Calculated properties

According to DFT (PBEsol), a sheet of In2ScSbSe2Te4 (on the lattice of Bi2ScSbSe2Te4) (remark: doubtful) has a valence band maximum below the vacuum level of 5.5 eV.